Calculated properties

PBEsol gives MnNbGa2 (P21, #4) (cell parameters taken from MnNbSi2) a ⟨dNN⟩ of 2.462 Å and an average distance from the Ga site to its first coordination shell of 2.748 Å. SevenNet-l3i5 (machine-learned potential) gives CuAlTe2 (I-42d, #122) (-1.2% [110] uniaxial strain) an average volume per atom of 27.8 Å³/atom. r2SCAN gives Te-I a theoretical lowest direct bandgap of 0.523 eV. Experiment gives it a band gap of 0.33 eV (0 K). PBEsol predicts that Mg2Hg2OF6 (Pmmn, #59) has a density of 6.832 g/cm³, a ⟨dNN⟩ of 2.041 Å, a length of lattice vector a of 6.657 Å, a unit cell dimension b of 7.609 Å, a lattice constant c of 5.564 Å and a mean distance between the mercury site and the 7 closest atoms of 2.425 Å. PBEsol gives MnFe2Co3Ni6 (Pmm2, #25) (cell parameters taken from MnFe2Pt3Ni6) a ⟨dNN⟩ of 2.544 Å and a mean distance between the cobalt site and the 12 closest atoms of 2.572 Å. SevenNet-0 (machine-learned potential) predicts that YYbAl2O6 (P-3m1) (remark: without LO-TO splitting) has a highest Γ-point phonon frequency of 764 cm^-1. PBEsol predicts that Pb3LaTa3O12 (R3m) (+2% uniaxial strain along [0001], other dimensions held) has a me* of 0.76 mₑ. PBE+D3(BJ) predicts that Zr3STe5 (P3m1, #156) ((0001) biaxial strain, ε = -1%) has an average volume per atom of 27.0 Å³/atom. PET-OMat-S (machine-learned potential) predicts that Fe2CoNiB4 (Pm, #6) has a formation enthalpy of -0.33 eV per atom. PBE gives ordered TiGe0.25Si0.75 (R3, #146) a DOS near EF (about ±0.2 eV) of 0.746 states/eV per atom. MACE-MPA-0 (machine-learned potential) predicts that TiTaSi4 (F222, #22) (-2.4% [100] uniaxial strain) has an average volume per atom of 14.1 Å³/atom. PBEsol predicts that Ga4Al4P3As5 (Pm, #6) (+0.8% [010] uniaxial strain) has a me* of 0.15 mₑ.